Compound & Symmetry & System & Functional & Ionization energy [eV] \\
\hline
Pb3S2Se & P-3m1 & (11-20) surface, 4.2 Å film & BLYP & 4.54 \\